Simulation summary

According to DFT-HSE06, the complex formed by S incorporated on the N sublattice and Mn incorporated on the Ga sublattice in α-gallium nitride (charge 0, spin 5/2, about Cs symmetry, nucleus: S with 3 Ga at 2.23 to 2.25 Å and 1 Mn at 2.33 Å, part of the defect, 2.33 Å from the atom with the most spin) (remark: the isotropic part lacks core polarization) has an isotropic ³³S hyperfine constant of 5.98 MHz and a ³³S axial hyperfine coupling constant b (where A∥ = a + 2b) of 0.69 MHz.

According to DD-PBE0 on HSE06 geometries, the complex formed by interstitial H and a S substitutional in silicon-I (charge 0, spin 1/2, about C3v symmetry, nucleus: S with 3 Si at 2.33 to 2.34 Å, part of the defect, 2.33 Å from the atom with the most spin) (remark: the cell is far too small for this state; the isotropic part lacks core polarization) has an isotropic ³³S hyperfine constant of 155 MHz and a ³³S axial hyperfine coupling constant b (where A∥ = a + 2b) of 2.37 MHz.

At the DFT-HSE06 level, P on Si's site next to S on O's site in α-quartz SiO2 (P3221) (charge 0, spin 1/2, about C1 symmetry, nucleus: S with 1 Si at 2.06 Å and 1 P at 2.23 Å, part of the defect, 2.23 Å from the atom with the most spin) (remark: this charge is never the stable one; the isotropic part lacks core polarization) shows an isotropic ³³S hyperfine constant of 34.5 MHz and a ³³S axial hyperfine coupling constant b (where A∥ = a + 2b) of 39.2 MHz.

According to PBEsol on HSE06 geometries, the complex formed by a missing Al atom and S incorporated on the N sublattice in wurtzite aluminum nitride (P63mc) (charge -1, spin 1/2, about C1 symmetry, nucleus: S with 3 Al at 2.21 to 2.24 Å, part of the defect, 3.0 Å from the atom with the most spin) (remark: the isotropic part lacks core polarization) has an isotropic ³³S hyperfine constant of 9.48 MHz and a ³³S axial hyperfine coupling constant b (where A∥ = a + 2b) of 4.78 MHz.

At the r2SCAN on HSE06 geometries level, the complex formed by a missing C atom and S incorporated on the C sublattice in 4H-silicon carbide (4H polytype, charge +1, spin 1/2, on the hexagonal site of C and the quasi-cubic site of C, about Cs symmetry, nucleus: S with 4 Si at 2.15 to 2.44 Å, part of the defect, 3.48 Å from the atom with the most spin) (remark: the isotropic part lacks core polarization) shows an isotropic ³³S hyperfine constant of -6.52 MHz and a ³³S axial hyperfine coupling constant b (where A∥ = a + 2b) of -0.26 MHz.